{"compound": "α-cristobalite SiO2 (101) with silanol number α_OH = 4.9 nm⁻² (single silanols)", "system": "C atom (in C6H18HfN3OZn; bonded to 3 H and N; one of 6 alike) of the adsorbed product of the step Zn-O-H* + Hf(NMe2)4 → Zn-O-Hf(NMe2)3* + HNMe2 (earlier: ZnMe2 binds at O-H and loses Me as CH4, then H2O replaces the grafted group's Me with OH, releasing CH4), coverage 0.61 per nm²", "method": "r2SCAN ΔSCF on r2SCAN+rVV10 geometries", "remark": "its lab check passed, but had no case like this; the product may have lower forms", "E_B(C 1s) (adsorbate-free surface E_vac = 0, calibrated to one experimental line) [eV]": 291.55}